DFT results

At the SCAN+rVV10 level, Ag1 Al2 Sc3 Se8 (space group R3m) shows a V/N of 23.6 A^3/atom.
According to vdW-DF2, Au1 H2 Li1 (space group R3̄m) (-1% uniaxial strain along [11-20]) has a V/N of 12.1 A^3/atom.
According to DFT (LDA), As1 Hf1 P1 (space group P4/nmm) has a V/N of 16.6 A^3/atom.
According to SevenNet-l3i5 (machine-learned potential), Mg2Zn2S3Te (space group R3m) (+1.5% biaxial strain in the (0001) plane) has a V/N of 24.4 A^3/atom.